DFT results

We ran HSE on missing O atom with H added, near the boundary of amorphous HfO2 on amorphous SiO2 (distance from interface 1 into the amorphous HfO2: 0.3 Å) (remark: one site in one model; this method missed its lab check) and found that its isotropic Hf-177 hyperfine coupling of the atom with the most spin (charge state 0) is 161.6 MHz.
When near-interfacial V_O in an amorphous HfO2/Al2O3 bilayer, both layers amorphous (distance to interface 2 = 1.7 Å, in a-HfO2, nearest neighbors 1 × Al, 2 × Hf) is calculated with HSE (remark: one site in one model; this method missed its lab check), the isotropic Hf-177 hyperfine coupling of the atom with the most spin (charge state -1) is 176.3 MHz.
When an O vacancy near the interface of orthorhombic Hf0.5Zr0.5O2(100) on amorphous SiO2 (3.0 Å into the orthorhombic Hf0.5Zr0.5O2 from interface 1, at a site bonded to 2 Hf + 2 Zr) is calculated with HSE (remark: one site in one model; this method missed its lab check), the isotropic Hf-177 hyperfine coupling of the atom with the most spin (charge state +1) is 123.8 MHz.
We ran HSE on HfO2/Si(001) interface with a nearby oxygen vacancy (5.2 Å into amorphous HfO2 from interface 2, the lower (001) face of Si against HfO2, site bonded to 3 Hf) (remark: one site in one model; this method missed its lab check) and found that its isotropic Hf-177 hyperfine coupling of the atom with the most spin (charge state +1) is 180.8 MHz.